Calculated properties

Task: estimate the DD-RSH-CAM result for Rb₂HgZnF₆ (Fm3̄m).
Answer: calculated minimum direct energy gap 6.870 eV

Task: estimate the DFT-r2SCAN result for V₂MoCr (Fm3̄m) (+0.75% uniaxial deformation along [110]).
Answer: cell volume per atom 13.3 Å³/atom

Task: estimate the DFT-PBEsol result for LaMo₅ (P4/mmm).
Answer: D(E) averaged from about 0.4 eV below to about 0.4 eV above E_F 1.028 states/eV per atom and Γ-point frequency of the computational cell's topmost phonon branch 244.6 1/cm

Q: What does PET-MAD-S 1.6 (machine-learned potential) give for KRbH₂F₄ (I422)?
A: The compression modulus is 31 GPa.

Q: What does GFN1-xTB (tight binding) give for TiSi₃C₄ (P3m1) (under 7.5 GPa pressure)?
A: The calculated minimum direct energy gap is 0.979 eV.

Q: What does LAK give for AgB (P3̄m1)?
A: The D(E) averaged from about 0.2 eV below to about 0.2 eV above E_F is 0.317 states/eV per atom and the mean magnitude of the group velocity on the Fermi surface is 8.797 10⁵ m/s.

Task: estimate the DFT-HSE06 result for Hf₃TiCN₃ (Pm3̄m).
Answer: E_f -1.61 eV/atom

Task: estimate the r²SCAN+rVV10+SOC result for Sr₄Te₃ (R3̄m) (+2% uniaxial deformation along [112̄0]).
Answer: cell volume per atom 41.1 Å³/atom

Task: estimate the DFT-r2SCAN result for Ba₂SrAu (Amm2).
Answer: cell volume per atom 48.1 Å³/atom

Q: What does PBEsol+D3 give for BaMgN₁₂ (F222)?
A: The cell volume per atom is 13.8 Å³/atom.

Task: estimate the SevenNet-0 (machine-learned potential) result for Ga4PAs2Sb (I-4) (-3% uniaxial strain along [110]).
Answer: cell volume per atom 23.9 Å³/atom

Q: What does TM give for Rb2K2BeP2 (R-3m)?
A: The E_f is -0.35 eV/atom.

Q: What does DFT-r2SCAN give for MgCa₂Pt₂ (Immm)?
A: The electron-phonon interaction constant lambda is 0.218 and the electron mean free path λ (300 K) is 16.97 nm.

Task: estimate the DFT-r2SCAN result for Au2Cu2In (C2/m) (remark: doubtful).
Answer: directionally averaged bare plasma frequency 8.237 eV

Q: What does PET-OMat-S (machine-learned potential) give for SrMgAgSi₂ (I4̄m2) (remark: without LO-TO splitting)?
A: The highest phonon wavenumber at q = 0 (without LO–TO splitting) is 407 1/cm.

Q: What does DD-PBE0 give for AlSiS (R3̄m)?
A: The calculated minimum direct energy gap is 2.315 eV.

Q: What does DFT (LDA) give for Cu₂ZrP₂ (P3̄m1)?
A: The lowest q = 0 optical phonon frequency ν_opt (minus sign if imaginary) is 111.6 1/cm.

Q: What does DFT-HSE06 give for NbCu₂ (I4/mmm)?
A: The D(E) averaged from about 0.2 eV below to about 0.2 eV above E_F is 0.654 states/eV per atom and the mean magnitude of the group velocity on the Fermi surface is 5.891 10⁵ m/s.

Q: What does DFT (LDA) give for ZrSi₂C₃ (Imm2) (remark: doubtful: it includes the strain energy of another functional's geometry)?
A: The E_f is -0.03 eV/atom.

Q: What does CHGNet 0.3.0 (machine-learned potential) give for K₂CoF₂Br₂ (C2/m) ((001) plane strained biaxially by -1%) (remark: without LO-TO splitting)?
A: The highest phonon wavenumber at q = 0 (without LO–TO splitting) is 360 1/cm.

Q: What does rev-vdW-DF2 give for MoSeTe (R3m) ((0001) plane strained biaxially by -3%)?
A: The cell volume per atom is 21.9 Å³/atom.

Q: What does AM05 give for Be₂Cd₃STe₄ (R3m)?
A: The electron effective mass is 0.14 m₀.

Task: estimate the DFT-HSE06 result for TiMoNi₂Zn₂ (P3̄m1).
Answer: cell volume per atom 13.0 Å³/atom

Q: What does PBEsol on HSE06 bands with spin–orbit coupling give for half-Heusler TaRhSn ((001) plane strained biaxially by +4.5%)?
A: The hole mobility at 300 K averaged over x, y and z is 118.7 cm² V⁻¹ s⁻¹, the average hole mobility in the strained plane at 300 K is 96.08 cm² V⁻¹ s⁻¹ and the hole drift mobility perpendicular to the plane of strain (T = 300 K) is 163.9 cm² V⁻¹ s⁻¹.

Q: What does DFT-HSE06 give for KSnSeS₂ (P1)?
A: The calculated band gap E_g is 2.26 eV.

Q: What does DFT-PBEsol give for HgZn₅Te₆ (C222)?
A: The compression modulus is 49 GPa.

Task: estimate the WC result for ZnCdSe₂ (P4/mmm).
Answer: cell volume per atom 20.9 Å³/atom

Task: estimate the DFT-HSE06 result for PtAuIn₂ (P3̄m1).
Answer: cell volume per atom 21.4 Å³/atom

Q: What does PET-OMat-S (machine-learned potential) give for Ga₃B₂P₅ (R3m)?
A: The C44 is 56.61 GPa, the ν_VRH is 0.235, the empirically predicted hardness H_V is 9.598 GPa, the longitudinal sound speed in the polycrystalline material is 6.979 km s⁻¹, the transverse wave speed c_T in a polycrystalline solid is 4.107 km s⁻¹ and the Debye characteristic temperature from elastic data is 527.1 K.

Q: What does r²SCAN+D3(BJ) give for SrCaAl (P4/nmm)?
A: The cell volume per atom is 35.2 Å³/atom.

Q: What does HISS give for GdYBi (I4/mmm)?
A: The cell volume per atom is 30.0 Å³/atom.

Q: What does DFT-HSE06 give for ThOF2 (Pmmn)?
A: The lowest q = 0 optical phonon frequency ν_opt (minus sign if imaginary) is 25.76 1/cm.